Calculated properties

The (0001) surface of LaNb3S6 in P6322 was studied in r2SCAN+rVV10, where its IP equals 1.86 eV.

Within r²SCAN, the (010) surface of Be2Si5N8 in Pmn2_1, #31 is found to have an IP of 5.96 eV.